TS2 for the aqueous H2O2 oxidation of the Cd-Se bond in the Cd(OH)(H2O)2-SeH cluster model of CdSe, 3 further explicit waters, etchant at 1 mol/L, multistep oxidation; at this point: Se-O forms, Cd-Se breaks, O-O breaks and H transfer / B3LYP-D4/C-PCM / Cd-Se bond distance (bond to the leaving group): 2.707 angstrom / imaginary frequency (absolute value): 463 cm⁻¹